Calculated properties

## InAl3P4 (space group P-43m), Ru on In's site, an ordered alloy
DD-RSH-CAM results
distance between Ru and its nearest neighbor P in the +1 charge state: 2.28 angstrom
displacement of Ru from the lattice site in charge state +1: 0.02 angstrom
distance between Ru and its nearest neighbor P in the 0 charge state: 2.30 angstrom
displacement of Ru from the lattice site in charge state 0: 0.09 angstrom
distance between Ru and its nearest neighbor P in the -1 charge state: 2.34 angstrom
displacement of Ru from the lattice site in charge state -1: 0.00 angstrom